Calculated properties

[r2SCAN+rVV10] GaN(10-10), with one OH on each top Ga and one H on each top N, after replacing 6.1 OH per nm² by F, 0.99 nm² cell (remark: from a provisional projection): mean F-Ga ICOHP (added F bonded to 1 Ga) = -7.03 eV, mean F-Ga bond order ICOBI (added F bonded to 1 Ga) = 0.65